First-principles data

GGA-PBEsol gives a (100)-oriented gadolinium vanadate surface (space group I41/amd, tetragonal) (d_slab = 10.8 Å) a surface energy per unit area of 0.53 J/m^2.